Calculated properties

r2SCAN run on VNi12Sn3 (space group P4/mmm, tetragonal) finished: mean atoms-in-molecules (AIM) charge on V = 1.16 e, mean atoms-in-molecules (AIM) charge on Ni = -0.24 e, mean atoms-in-molecules (AIM) charge on Sn = 0.56 e
r2SCAN+rVV10 run on Ba2TeSe5 (space group Cm, monoclinic) finished: energy above the convex hull = 30 meV/atom, E_coh = 3.79 eV/atom, D_calc = 5.37 g/cm³, energy of formation including the spin-orbit interaction = -1.230 eV/atom
r2SCAN run on Sc5Mg4Rh (space group P4/mmm, tetragonal) finished: total magnetic moment per atom = 0.0 Bohr magnetons per atom
r2SCAN run on Mg2Rh12P7 (space group P-6, hexagonal) finished: DOS(EF) = 0.39 per eV per atom
r2SCAN run on Mg4TiIn5 (space group P4/mmm) finished: maximum integrated spin magnetization within an atomic sphere = 1.03 μB
r2SCAN run on Mg6InSn5 (space group Immm, orthorhombic) finished: single-crystal elastic constant C11 = 65.5 GPa, single-crystal elastic constant C12 = 32.4 GPa, single-crystal elastic constant C13 = 51.6 GPa, single-crystal elastic constant C22 = 92.2 GPa, single-crystal elastic constant C23 = 33.3 GPa, single-crystal elastic constant C33 = 61.7 GPa
r2SCAN+rVV10 run on CsLuMnS3 (space group Cmcm) finished: main component Vzz of the EFG tensor at Cs = 8.08 ×10²¹ V/m², EFG asymmetry (Cs) = 0.25, magnitude of the Cs quadrupole coupling constant = 0.670 MHz, maximum cesium nuclear quadrupole resonance (NQR) frequency = 0.143 MHz, main component Vzz of the EFG tensor at Lu = 9.30 ×10²¹ V/m², EFG asymmetry (Lu) = 0.54
r2SCAN run on Sc2Ir3Al9 (space group C2/c, monoclinic) finished: main component Vzz of the EFG tensor at Sc = -0.49 ×10²¹ V/m², EFG asymmetry (Sc) = 0.80, magnitude of the Sc quadrupole coupling constant = 2.61 MHz, maximum scandium nuclear quadrupole resonance (NQR) frequency = 0.520 MHz
r2SCAN run on AuScO3 (space group Cmmm, orthorhombic) finished: ∂Eg/∂p = -2.7 meV/GPa, calculated volumetric deformation potential of the energy gap = 0.41 eV, calculated logarithmic volume derivative of the minimum direct bandgap = 0.18 eV, K = 154 GPa
r2SCAN+rVV10 shifted to the HSE06 gap run on NOClF4 (space group I4cm, tetragonal) finished: n∞ = 1.77, electronic dielectric constant = 3.12, refractive index n (λ = 589 nm) = 1.82, optical birefringence (λ → ∞) = 0.161, birefringence Δn at 589 nm = 0.161, constringence = 20
r2SCAN run on Mn3AlC2 (space group P6_3/mmc, hexagonal) finished: maximum ρλ over the transport axes = 326 ×10⁻¹⁶ Ω m²
HSE06 run on TiSnSe2 (space group P-6m2, hexagonal) finished: calculated band gap Eg = 0.0 eV